monoclinic ZrSi3O8 in #12 by PBEsol -> calculated band gap 3.01 eV
AgBP2S6, nanosheet, in-plane strain: -0.75%, biaxial by PBE0@PBE -> calculated band gap 3.03 eV
cubic LiPtInGa in #216 by LDA -> calculated band gap 0.00 eV
Ge4SSeTe2, sheet by vdW-DF-cx -> calculated band gap 0.79 eV
tetragonal Ba3ZrSn2O9 in #123, fixed Ba3ZrTi2O9 cell by HSE06 -> calculated band gap 4.19 eV
chalcopyrite copper gallium disulfide, starting from the I-42d structure by HSEsol -> calculated band gap 1.89 eV; vs experimental value: band gap = 2.49 eV (chalcopyrite, direct)
hexagonal hafnium monocarbide in #186 by GW (G₀W₀@PBE) -> calculated band gap 1.08 eV
cubic ZnIr in #221 by WC -> calculated band gap 0.00 eV